Computed values

H/Si(110), reaction Ga(CH3)3(g) + H* → Ga(CH3)2* + CH4(g) (exchange with a surface group; the two bonds swap partners) at a surface Si atom, 1.25 nm² supercell; transition-state theory on r2SCAN+rVV10 (remark: not checked against measurements); log10 of the rate of crossing the barrier in s⁻¹ (from the gas at 1 Torr, per free site, 400 °C): -6.5; log10 of the rate of crossing the barrier in s⁻¹ (from the gas at 1 Torr, per free site, 600 °C): -4.9; log10 of the rate of crossing the barrier in s⁻¹ (from the gas at 1 Torr, per free site, 800 °C): -3.8; log10 of the rate of crossing the barrier in s⁻¹ (from the gas at 1 Torr, per free site, 1000 °C): -3.1; log10 of the rate constant of crossing the barrier in s⁻¹ (from the adsorbed state, 400 °C): 2.7; log10 of the rate constant of crossing the barrier in s⁻¹ (from the adsorbed state, 600 °C): 4.8
adsorbate-free m-HfO2(-111), etch step CCl4(g) → CCl3 (near the surface, with no covalent bond to it) + Cl (on 1 Hf), where the CCl3 is held as a cation (CCl4 breaking its C-Cl bond), 1.31 nm² surface cell; transition-state theory on HSE06-D3(BJ)//r2SCAN+rVV10 (remark: not checked against measurements; the saddle may be that of another motion); log10 of the rate of crossing the barrier in s⁻¹ (from the gas at 1 Torr, per free site, 250 °C): -2.5; log10 of the rate of crossing the barrier in s⁻¹ (from the gas at 1 Torr, per free site, 600 °C): -0.7; log10 of the rate constant of crossing the barrier in s⁻¹ (from the adsorbed state, 25 °C): -8.0; log10 of the rate constant of crossing the barrier in s⁻¹ (from the adsorbed state, 250 °C): 0.9; log10 of the rate constant of crossing the barrier in s⁻¹ (from the adsorbed state, 600 °C): 5.7
hydroxylated α-quartz SiO2(0001) with 9.7 geminal silanols per nm², etch step (*O)2Si(OH)2 + HBr(g) → (*O)2SiBr(OH) + H2O(g) (HBr replacing OH), 1.44 nm² surface cell; transition-state theory on RPBE//r2SCAN+rVV10 (remark: r2SCAN+rVV10 missed its lab check on barriers); log10 of the rate of crossing the barrier in s⁻¹ (from the gas at 1 Torr, per free site, 25 °C): -22.2; log10 of the rate of crossing the barrier in s⁻¹ (from the gas at 1 Torr, per free site, 250 °C): -11.7; log10 of the rate of crossing the barrier in s⁻¹ (from the gas at 1 Torr, per free site, 600 °C): -6.1
strained Si0.5Ge0.5(001)-(2×1):H, lattice-matched in plane to Si (−2.0%), with the reaction site excluded from the H coverage, reaction Si2H6(g) → SiH3* + SiH3* (dissociative adsorption) at the two atoms of one dimer (bare Si and bare Si), 2.36 nm² surface cell; transition-state theory on HSE06-D3(BJ)//r2SCAN+rVV10 (remark: r2SCAN+rVV10 missed its lab check on barriers; a lower path may exist; one random arrangement of the alloy); log10 of the rate of crossing the barrier in s⁻¹ (from the gas at 1 Torr, per free site, 400 °C): 1.2; log10 of the rate of crossing the barrier in s⁻¹ (from the gas at 1 Torr, per free site, 600 °C): 1.3; log10 of the rate of crossing the barrier in s⁻¹ (from the gas at 1 Torr, per free site, 800 °C): 1.4; log10 of the rate of crossing the barrier in s⁻¹ (from the gas at 1 Torr, per free site, 1000 °C): 1.5; log10 of the rate constant of crossing the barrier in s⁻¹ (from the adsorbed state, 400 °C): 7.6; log10 of the rate constant of crossing the barrier in s⁻¹ (from the adsorbed state, 600 °C): 8.7
H-terminated Si(001)-(2×1) with one subsurface C atom directly below the reaction site, reaction Ge2H6(g) + H* → GeH3* + GeH4(g) (exchange with a surface group; the molecule's Ge atom gives one of its own H atoms to the leaving group, and takes the surface's) at a surface Si atom, 2.36 nm² surface cell; transition-state theory on rev-vdW-DF2//r2SCAN+rVV10 (remark: not checked against measurements); log10 of the rate of crossing the barrier in s⁻¹ (from the gas at 1 Torr, per free site, 400 °C): -5.3; log10 of the rate of crossing the barrier in s⁻¹ (from the gas at 1 Torr, per free site, 600 °C): -3.3; log10 of the rate of crossing the barrier in s⁻¹ (from the gas at 1 Torr, per free site, 800 °C): -2.0; log10 of the rate of crossing the barrier in s⁻¹ (from the gas at 1 Torr, per free site, 1000 °C): -1.1; log10 of the rate constant of crossing the barrier in s⁻¹ (from the adsorbed state, 400 °C): 3.5; log10 of the rate constant of crossing the barrier in s⁻¹ (from the adsorbed state, 600 °C): 5.9
Ge(111), with one H on each top Ge atom, etch step (*Ge)3GeH + HCl(g) → (*Ge)3GeCl + H2(g) (HCl replacing H), 1.25 nm² cell; transition-state theory on rev-vdW-DF2//r2SCAN+rVV10 (remark: r2SCAN+rVV10 missed its lab check on barriers); log10 of the rate of crossing the barrier in s⁻¹ (from the gas at 1 Torr, per free site, 25 °C): -11.2; log10 of the rate of crossing the barrier in s⁻¹ (from the gas at 1 Torr, per free site, 250 °C): -4.7; log10 of the rate of crossing the barrier in s⁻¹ (from the gas at 1 Torr, per free site, 600 °C): -1.1; log10 of the rate constant of crossing the barrier in s⁻¹ (from the adsorbed state, 25 °C): -4.6
OH/NH-terminated β-Si3N4(0001) (6.0 OH/nm², 6.0 NH/nm²), etch step (*N)SiF3 + HF(g) → *NH + SiF4(g) (HF breaking the last Si-N back bond; once the site has reacted with 2 HF), 1.50 nm² surface cell; transition-state theory on r2SCAN+rVV10 (remark: this method missed its lab check on barriers; a higher saddle may lie on the way; the reference surface relaxed to a lower form; the surface is metastable, as it has a lower form); log10 of the rate of crossing the barrier in s⁻¹ (from the gas at 1 Torr, per free site, 250 °C): -1.0; log10 of the rate of crossing the barrier in s⁻¹ (from the gas at 1 Torr, per free site, 600 °C): 0.1; log10 of the rate constant of crossing the barrier in s⁻¹ (from the adsorbed state, 25 °C): -3.8; log10 of the rate constant of crossing the barrier in s⁻¹ (from the adsorbed state, 250 °C): 2.9; log10 of the rate constant of crossing the barrier in s⁻¹ (from the adsorbed state, 600 °C): 6.5